{"compound": "α-cristobalite SiO2(101) with 4.9 NH2 per nm²", "system": "etch step (*O)SiF3 + Cl2(g) → *OCl + SiClF3(g) (Cl2 breaking the last Si-O back bond; once the site has reacted with 2 HF), 1.63 nm² cell", "method": "transition-state theory on HSE06-D3(BJ)//r²SCAN+rVV10 with a ωB97M-V cluster correction", "remark": "r2SCAN+rVV10 missed its lab check on barriers; a lower path may exist; the surface is metastable, as it has a lower form", "log10 of the rate of passage through the TS in s⁻¹ per free site from the gas-phase reactant at 1 Torr and 25 °C": -54.8, "log10 of the rate of passage through the TS in s⁻¹ per free site from the gas-phase reactant at 1 Torr and 250 °C": -30.5, "log10 of the rate of passage through the TS in s⁻¹ per free site from the gas-phase reactant at 1 Torr and 600 °C": -17.4, "decadic logarithm of the barrier-crossing rate constant in s⁻¹ from the adsorbed state at 25 °C": -50.7, "decadic logarithm of the barrier-crossing rate constant in s⁻¹ from the adsorbed state at 250 °C": -23.7, "decadic logarithm of the barrier-crossing rate constant in s⁻¹ from the adsorbed state at 600 °C": -9.4}
{"compound": "4H-SiC(000-1), with one H on each top C atom", "system": "etch step (*Si)3CH + CF3(g) → (*Si)3C• + CHF3(g) (CF3• taking H), 0.98 nm² cell", "method": "transition-state theory on HSE06-D3(BJ)//r²SCAN+rVV10 with a ωB97M-V cluster correction", "remark": "r2SCAN+rVV10 missed its lab check on barriers; on the hexagonally stacked one of this polytype's two terraces; semilocal DFT tends to lower or remove radicals' barriers", "log10 of the rate of passage through the TS in s⁻¹ per free site from the gas-phase reactant at 1 Torr and 25 °C": 1.4, "log10 of the rate of passage through the TS in s⁻¹ per free site from the gas-phase reactant at 1 Torr and 250 °C": 1.9, "log10 of the rate of passage through the TS in s⁻¹ per free site from the gas-phase reactant at 1 Torr and 600 °C": 2.4, "decadic logarithm of the barrier-crossing rate constant in s⁻¹ from the adsorbed state at 25 °C": 9.2, "decadic logarithm of the barrier-crossing rate constant in s⁻¹ from the adsorbed state at 250 °C": 10.5}
{"compound": "β-Si3N4(0001) terminated with 6.0 NH2 and 6.0 NH groups per nm²", "system": "reaction N-SiH2Me* + NH3 → N-SiHMe(NH2)* + H2 (co-reactant's ligand exchange; following N-H* + SiH3Me → N-SiH2Me* + H2; the grafted Si is bonded to one NH of the surface), A_cell = 1.50 nm²", "method": "transition-state theory on HSE06-D3(BJ)//r²SCAN+rVV10", "remark": "r2SCAN+rVV10 missed its lab check on barriers", "lg(r/s⁻¹) per vacant site for reaction from the gas phase at 100 °C and 1 Torr": -16.5, "lg(r/s⁻¹) per vacant site for reaction from the gas phase at 200 °C and 1 Torr": -12.7, "lg(r/s⁻¹) per vacant site for reaction from the gas phase at 300 °C and 1 Torr": -10.2, "lg(r/s⁻¹) per vacant site for reaction from the gas phase at 400 °C and 1 Torr": -8.5, "decadic logarithm of the unimolecular rate constant (s⁻¹) for reaction of the adsorbed complex at 100 °C": -9.5, "decadic logarithm of the unimolecular rate constant (s⁻¹) for reaction of the adsorbed complex at 200 °C": -5.1}
{"compound": "Si0.5Ge0.5(100)-(2×1), with one Cl on each dimer atom", "system": "etch step H(g) → H (on the site's own Ge), with the surface's Ge-Si and Ge-Cl parted, and Si-Cl formed (the first reaction of H• near the Ge-Si back bond of (*Si)GeCl3; once the site has reacted with 2 Cl2), at a site where one Ge atom starts bonded to Cl at 2.17, Cl at 2.17, Cl at 2.17, Si at 2.52 Å, 1.22 nm² cell", "method": "transition-state theory on r²SCAN+rVV10", "remark": "this method missed its lab check on barriers; another bond may react more easily; includes the strain of a crowded layer; one random arrangement of the alloy; semilocal DFT tends to lower or remove radicals' barriers; the path was followed in a higher electronic state", "lg(r/s⁻¹) per free surface site at 25 °C, starting from the gas at a pressure of 1 Torr": 1.4, "lg(r/s⁻¹) per free surface site at 250 °C, starting from the gas at a pressure of 1 Torr": 2.9, "lg(r/s⁻¹) per free surface site at 600 °C, starting from the gas at a pressure of 1 Torr": 3.8}
{"compound": "otherwise H-terminated diamond(001)-(2×1) surface", "system": "reaction C2H4(g) → C2H4* (addition to dangling bonds; one C atom bonds to each site) at the two atoms of one dimer (bare C and bare C), in-plane supercell area 1.01 nm²", "method": "transition-state theory on r²SCAN+rVV10", "remark": "this method missed its lab check on barriers", "log rate (base 10, s⁻¹ per free site) with the gas at 1 Torr as the initial state, at 700 °C": -5.4, "log rate (base 10, s⁻¹ per free site) with the gas at 1 Torr as the initial state, at 900 °C": -4.1, "log rate (base 10, s⁻¹ per free site) with the gas at 1 Torr as the initial state, at 1100 °C": -3.1}
{"compound": "amorphous HfO2 with 6.7 OH per nm²", "system": "reaction O-H* + InMe3 → O-InMe2* + CH4 (first ligand exchange), 1.19 nm² cell", "method": "transition-state theory on RPBE//r²SCAN+rVV10", "remark": "r2SCAN+rVV10 missed its lab check on barriers; one patch of a glass that a learned potential made", "lg(r/s⁻¹) per vacant site for reaction from the gas phase at 400 °C and 1 Torr": -5.3}
{"compound": "α-Al2O3(0001), hydroxylated, 15.3 bridging OH groups/nm²", "system": "reaction Co(CO)3(NO) → Co(CO)2(NO)* + CO (neutral ligand's displacement), in-plane supercell area 1.37 nm²", "method": "transition-state theory on rev-vdW-DF2//r²SCAN+rVV10", "remark": "not checked against measurements", "log rate (base 10, s⁻¹ per free site) with the gas at 1 Torr as the initial state, at 100 °C": -11.9, "log rate (base 10, s⁻¹ per free site) with the gas at 1 Torr as the initial state, at 200 °C": -9.0, "log rate (base 10, s⁻¹ per free site) with the gas at 1 Torr as the initial state, at 300 °C": -7.1, "log rate (base 10, s⁻¹ per free site) with the gas at 1 Torr as the initial state, at 400 °C": -5.7, "log k (base 10, s⁻¹) referenced to the adsorbed state, T = 100 °C": -4.2, "log k (base 10, s⁻¹) referenced to the adsorbed state, T = 200 °C": -0.5}
{"compound": "GaF3(01-12) at its fivefold site", "system": "ligand transfer F* + SiHCl(CH3)2 → H* + SiFCl(CH3)2, which hands H to a top Ga atom (originally bonded to 5 F), 2.01 nm² cell", "method": "transition-state theory on HSE06-D3(BJ)//r²SCAN+rVV10", "remark": "r2SCAN+rVV10 missed its lab check on barriers; a lower path may exist", "lg(r/s⁻¹) per free surface site at 150 °C, starting from the gas at a pressure of 1 Torr": -0.4, "lg(r/s⁻¹) per free surface site at 250 °C, starting from the gas at a pressure of 1 Torr": -0.4, "lg(r/s⁻¹) per free surface site at 350 °C, starting from the gas at a pressure of 1 Torr": -0.4, "common logarithm of the elementary-step rate constant in s⁻¹ at 150 °C, referenced to the adsorbed state": -0.2, "common logarithm of the elementary-step rate constant in s⁻¹ at 250 °C, referenced to the adsorbed state": 2.1, "common logarithm of the elementary-step rate constant in s⁻¹ at 350 °C, referenced to the adsorbed state": 3.7}
{"compound": "Ge(100)-(2×1), with one H on each dimer atom", "system": "reaction Ge-H* + TiCl4 → Ge-Cl* + TiHCl3 (ligand's swap with surface hydrogen), 1.28 nm² cell", "method": "transition-state theory on r²SCAN+rVV10", "remark": "not checked against measurements; the products lie above the transition state", "log rate (base 10, s⁻¹ per free site) with the gas at 1 Torr as the initial state, at 100 °C": -8.9, "log rate (base 10, s⁻¹ per free site) with the gas at 1 Torr as the initial state, at 200 °C": -6.7, "log rate (base 10, s⁻¹ per free site) with the gas at 1 Torr as the initial state, at 300 °C": -5.3, "log rate (base 10, s⁻¹ per free site) with the gas at 1 Torr as the initial state, at 400 °C": -4.3, "log k (base 10, s⁻¹) referenced to the adsorbed state, T = 100 °C": -2.8, "log k (base 10, s⁻¹) referenced to the adsorbed state, T = 200 °C": 0.4}
{"compound": "Si(100)-(2×1), with one F on each dimer atom", "system": "etch step (*Si)SiF3 + Br(g) → *Si• + SiBrF3(g) (Br• breaking the last Si-Si back bond; once the site has reacted with 2 F2), 1.18 nm² cell", "method": "transition-state theory on HSE06-D3(BJ)//r²SCAN+rVV10", "remark": "this method missed its lab check on barriers; a barrierless path may exist; its electronic state is in doubt; semilocal DFT tends to lower or remove radicals' barriers; without the halogen atom's spin-orbit coupling", "lg(r/s⁻¹) per free surface site at 25 °C, starting from the gas at a pressure of 1 Torr": -2.9, "lg(r/s⁻¹) per free surface site at 250 °C, starting from the gas at a pressure of 1 Torr": 0.0, "lg(r/s⁻¹) per free surface site at 600 °C, starting from the gas at a pressure of 1 Torr": 1.7}
{"compound": "bare (110)-oriented GaAs substrate", "system": "etch step *AsH + HCl(g) → Cl (on 1 Ga) + *AsH-H (HCl splitting its H-Cl bond; once the site has reacted with 1 HCl), A_cell = 1.35 nm²", "method": "transition-state theory on rev-vdW-DF2//r²SCAN+rVV10", "remark": "not checked against measurements; a barrierless path may exist", "log10 of the rate of passage through the TS in s⁻¹ per free site from the gas-phase reactant at 1 Torr and 250 °C": 2.1, "log10 of the rate of passage through the TS in s⁻¹ per free site from the gas-phase reactant at 1 Torr and 600 °C": 2.6, "decadic logarithm of the barrier-crossing rate constant in s⁻¹ from the adsorbed state at 25 °C": 0.4, "decadic logarithm of the barrier-crossing rate constant in s⁻¹ from the adsorbed state at 250 °C": 5.9, "decadic logarithm of the barrier-crossing rate constant in s⁻¹ from the adsorbed state at 600 °C": 8.8}
{"compound": "adsorbate-free rutile GeO2(110)", "system": "etch step PF3(g) → F (on 1 Ge) + PF2 (on 1 O) (PF3 breaking its P-F bond), A_cell = 1.07 nm²", "method": "transition-state theory on HSE06-D3(BJ)//r²SCAN+rVV10", "remark": "not checked against measurements; sensitive to the slab's thickness", "log10 of the rate of passage through the TS in s⁻¹ per free site from the gas-phase reactant at 1 Torr and 250 °C": -0.8, "log10 of the rate of passage through the TS in s⁻¹ per free site from the gas-phase reactant at 1 Torr and 600 °C": 0.0, "decadic logarithm of the barrier-crossing rate constant in s⁻¹ from the adsorbed state at 25 °C": -2.1, "decadic logarithm of the barrier-crossing rate constant in s⁻¹ from the adsorbed state at 250 °C": 4.1, "decadic logarithm of the barrier-crossing rate constant in s⁻¹ from the adsorbed state at 600 °C": 7.4}